Formula & Symmetry & Case & Functional & Result \\
\hline
ordered Mg$_{0.5}$Zn$_{0.5}$S$_{0.5}$Se$_{0.5}$ & R3m & +2% biaxial (10$\bar{1}$0) strain at constant perpendicular cell length & CHGNet 0.3.0+D3(BJ) (machine-learned potential) & energy relative to the unstrained cell 5.913 meV/atom; mean in-plane stress, positive in tension 2.076 GPa \\
θ-tantalum nitride & - & applied [1$\bar{1}$00]–[11$\bar{2}$0] shear of +4.5% & rev-vdW-DF2 & energy relative to the unstrained cell 15.87 meV/atom; shear stress 10.63 GPa \\
NbHfBa$_2$O$_6$ & Fm$\bar{3}$m & +3% biaxial (111) strain at constant perpendicular cell length & PET-OMAD-S (machine-learned potential) & energy relative to the unstrained cell 28.58 meV/atom; mean in-plane stress, positive in tension 10.24 GPa \\
orthorhombic ZrGeSiN4 & Imma, No. 74 & biaxially strained by +1% in the (001) plane & DFT (PBEsol) & energy relative to the unstrained cell 2.638 meV/atom; mean in-plane stress, positive in tension 3.922 GPa \\